DFT results

Ge_{Ga} in CsGaS₃ [P2₁/c] (1 out of 8) was studied in DFT (r2SCAN), where its cell length a equals 7.670 Å, its lattice parameter b equals 12.62 Å, its lattice constant c equals 6.501 Å, its average of the 4 shortest interatomic distances from the doping site equals 2.399 Å and its per-atom volume change ΔV/V_0 equals 0.669 %.